CuV2F12 [P-1] was studied in r²SCAN+U+rVV10, where its magnitude of the V quadrupole coupling constant equals 4.27 MHz and its maximum vanadium nuclear quadrupole resonance (NQR) frequency equals 0.905 MHz.

Sr2MgPt4Si3 [No. 115] was studied in r2SCAN, where its magnitude of the Mg quadrupole coupling constant equals 5.27 MHz and its maximum magnesium nuclear quadrupole resonance (NQR) frequency equals 1.58 MHz.

Within r2SCAN, CaMg2BiN [No. 123] is found to have a magnitude of the Mg quadrupole coupling constant of 19.3 MHz, a maximum magnesium nuclear quadrupole resonance (NQR) frequency of 5.77 MHz, a principal EFG component V_zz at the Bi site of 43.0 ×10²¹ V/m², a Bi quadrupolar asymmetry parameter η_Q of 0.00, a magnitude of the Bi quadrupole coupling constant of 438 MHz and a maximum bismuth nuclear quadrupole resonance (NQR) frequency of 73.1 MHz.

Within r²SCAN+rVV10, PbSnGeCl6 [No. 102] is found to have a magnitude of the Ge quadrupole coupling constant of 5.81 MHz and a maximum germanium nuclear quadrupole resonance (NQR) frequency of 0.953 MHz.